Crystal, Space group, Case, Functional, Remark, "Lowest eigenvalue of the elastic dipole tensor in charge state +1, with the Fermi level at the VBM (positive for lattice expansion) [eV]", "Middle of the three eigenvalues of the elastic dipole P, charge state q = +1, Fermi level pinned at the VBM, P > 0 for expansion [eV]", Largest principal value of the elastic dipole tensor in charge state +1 with the Fermi level at the VBM (positive for lattice expansion) [eV]
4H-SiC, -, "O_C-As_Si associate, most stable geometry for each charge state", hybrid DFT (HSE06), not checked against measurements, -3.9, 1.0, 19.8
hafnium oxide (HfO2), "Pca21, No. 29", "Si_Hf-C_O associate, most stable geometry for each charge state", DFT (r2SCAN), the supercell may bias an open shell's anisotropy; not checked against measurements, -12.0, 0.3, 8.3